Simulation summary

Compound, Space group, Case, Functional, Remark, Result
"Si(100)-(2×1):H,OH with one of each on every dimer and all OH along the same edge of the row", -, "C atom (in a molecule with no bond to the surface; bonded to 2 H, C and S) of intact adsorbed HexSH, coverage 0.85 per nm²", r2SCAN+rVV10, "the surface is metastable, as it has a lower form", bond length C-H 1.09 Å; bond length C-C 1.52 Å; bond length C-S 1.83 Å; height above the adsorbate-free surface's top heavy atom 2.8 Å
amorphous In-Ga-O with In:Ga = 1:1, -, "O atom (neighbours Ga at 1.89 Å (which has 4 O), Ga at 1.93 Å (4 O), Ga at 1.97 Å (5 O); 2.45 Å from the defect) at an O vacancy holding two H (charge 0; as two H on metals; the missing O was bonded to 3 Ga; nearest metals Ga at 1.6 Å, Ga at 2.1 Å, Ga at 2.4 Å, In at 3.3 Å and Ga at 3.4 Å)", HSE06 ΔSCF on r2SCAN geometries, not checked against measurements; a learned potential made the glass; includes a lasting rearrangement of the glass, core-level O 1s binding-energy shift (relative to its element's mean in the defect-free film) 1.03 eV
anatase TiO₂, "I4₁/amd, No. 141", "(N_O + N_O) complex, charge +1, spin 1/2, about Cs symmetry", PBEsol on HSE06 geometries, this charge is never the stable one, net spin on all the N atoms 0.55 electrons; net spin on all the O atoms 0.09 electrons; net spin on all the Ti atoms 0.36 electrons
initially clean GaAs(110) after adsorption of 2.2 O atoms per nm², -, 1.35 nm² cell, r2SCAN+rVV10, "a rebuilt layer, which a real surface needn't reach", number of broken back bonds in the cell 3
"α-quartz SiO₂(0001) carrying 9.7 F/nm², where 2.1 O/nm² were each replaced by 2 F", -, "removal of one surface atom as SiF4(g), 1.44 nm² cell", r2SCAN+rVV10, not checked against measurements; an upper bound, "removal energy (at the easiest site found, with any ligands taken from the surface) 1.87 eV"
amorphous In-Zn oxide (In:Zn = 1:1), -, "O atom (bonded to 2 In and 1 Zn; to 2 In and 2 Zn without the defect; 3.51 Å from the defect) at an O vacancy holding one H (charge +1; as H on metal; the missing O was bonded to 1 In and 3 Zn; nearest metals In at 1.8 Å, Zn at 2.1 Å, Zn at 2.3 Å, Zn at 3.1 Å and Zn at 3.3 Å)", LAK on r2SCAN geometries, such values missed their lab check; a learned potential made the glass; includes a lasting rearrangement of the glass, quadrupole coupling C_Q of ¹⁷O 4.85 MHz
a shorted capacitor of wurtzite Al0.67Sc0.33N (0001) between Pt(111) electrodes, -, "8 cation planes thick, ordered alloy with zigzag chains of the rarer cation, fcc Pt strained to fit the film, abrupt single-domain model, with Ru in place of the metal of the electrode's first plane at its top interface", spin-polarized r2SCAN+rVV10 on geometries relaxed without spin, not checked against measurements; an electrode reconstructed, energy difference between the polarities (polarized up minus down) 1.40 J/m²
amorphous In-Zn-O with In:Zn = 2:1, -, "O atom (bonded to 3 In and 1 Zn; 3.25 Å from the defect) at interstitial H (charge +1; as a hydroxyl; nearest metals Zn at 2.4 Å, Zn at 2.5 Å, In at 2.6 Å, Zn at 2.6 Å and Zn at 3.0 Å)", LAK on r2SCAN geometries, such values missed their lab check; a learned potential made the glass, quadrupole coupling C_Q of ¹⁷O 1.50 MHz
bulk AlP (F-43m) in which 1.56% of the aluminum sites are occupied by germanium (impurity density 3.8×10²⁰ cm⁻³), -, "periodic array of neutral dopants, at the undoped r2SCAN lattice, no spin-orbit coupling", LAK on r2SCAN geometries, "not checked against measurements; dopant states pin the Fermi level, so the carrier count is an estimate", shift of the valence band edge on doping (aligned at the host's cores) -0.012 eV; spectral weight kept by the valence band edge 99 %; share of the valence band edge on Ge 0.2 %; spin splitting of the valence band edge (minority minus majority) 0.003 eV; shift of the conduction band edge on doping (aligned at the host's cores) -0.018 eV; spectral weight kept by the conduction band edge 99 %
SiHMe3 adsorbed on amorphous Al2O3 with 7.2 F per nm², -, "coverage 0.90 per nm², intact", r2SCAN+rVV10, "one small patch, and a learned potential made the glass; the surface is metastable, as it has a lower form", net Bader charge on the adsorbate 0.05 e; vacuum level shift on adsorption -0.93 eV
bare monoclinic-phase HfO₂ (001) substrate, -, "S atom (bonded to 2 H, and to Hf of the surface; donating an H bond to O) of intact adsorbed H2S, coverage 0.95 per nm²", PBEsol ΔSCF on r2SCAN+rVV10 geometries, "its lab check passed, but had no case like this; the surface is metastable, as it has a lower form; at best metastable, as a reacted form is lower", "core-level S 2p3/2 binding energy (from the vacuum level of the adsorbate-free surface, calibrated to one measured line) 169.41 eV"
a single Al adatom on monolayer h-BN under 3% of biaxial tension, -, -, r2SCAN+rVV10, this method missed its lab check on barriers, hopping diffusion barrier in the easiest direction 0.074 eV